First-principles data

r2SCAN+rVV10 gives a top Li atom (originally bonded to 5 F) on LiF surface with (100) orientation (surface area of 1.18 nm² per cell) a Li Bader charge of 0.92 e and a smallest bond length linking the lithium atom to the surface of 1.95 Å.
r2SCAN predicts that interstitial Li in alpha-AlF3 (space group R-3c) has a QTAIM charge of the Li atom with the defect in the +1 charge state of 0.93 e.
r2SCAN predicts that interstitial Li (Li_i) in alpha-tellurium dioxide (space group P41212) has a QTAIM charge of the Li atom with the defect in the +1 charge state of 0.89 e.
r2SCAN predicts that Li replacing Zr (Li_Zr) in t-zirconium dioxide has a QTAIM charge of the Li atom with the defect in the +2 charge state of 0.90 e, a QTAIM charge of the Li atom with the defect in the -1 charge state of 0.91 e and a QTAIM charge of the Li atom with the defect in the -3 charge state of 0.92 e.